First-principles data

cubic HgKLiTe in F-43m, No. 216 by PBEsol (remark: without LO-TO splitting) => ω_max(Γ) 159 cm-1
orthorhombic NiTi3N in Cmcm, No. 63 by PBEsol (remark: without LO-TO splitting) => ω_max(Γ) 595 cm-1
cubic In4Cr in Im-3m, No. 229 by PBEsol (remark: without LO-TO splitting) => ω_max(Γ) 270 cm-1
tetragonal Ag2RuW in I-4m2, No. 119 by r²SCAN (remark: without LO-TO splitting) => ω_max(Γ) 209 cm-1
monoclinic WTaCN in Pm, No. 6 by PBEsol (remark: without LO-TO splitting) => ω_max(Γ) 676 cm-1
monoclinic AlAgS2 in C2/c, No. 15 by r²SCAN (remark: without LO-TO splitting) => ω_max(Γ) 507 cm-1
rhombohedral Zn3MgS2Se2 in R-3m, No. 166, same cell size and shape as MgCd3S2Se2 by MACE-MPA-0 (machine-learned potential) (remark: without LO-TO splitting) => ω_max(Γ) 227 cm-1
Cd2SnS2Te in P3m1 by PET-OMAD-S (machine-learned potential) (remark: without LO-TO splitting) => ω_max(Γ) 271 cm-1